Within HSE06, Ga$_{2}$AlInP$_{3}$As (Pm) is found to have a theoretical bandgap of 1.9 eV. the intermetallic Mn$_{3}$Ni (100) surface (I4/mmm) (5.2 Å thick film) was studied in PBEsol (remark: doubtful), where its total magnetic moment per atom equals 0.9 μB per atom. Within r2SCAN, the calcium rhodium palladium nitride Ca$_{2}$RhPdN (P4/mmm) is found to have a cell parameter a of 4.961 Å and a c-axis lattice parameter of 3.748 Å. Within PET-OMAD-S (machine-learned potential), an yttrium dopant on a strontium site (12-fold site) in intermetallic Sr$_{6}$ZnIn (C2/m) (1-in-24 replacement) is found to have a ΔE$_{sub}$ of 0.8 eV.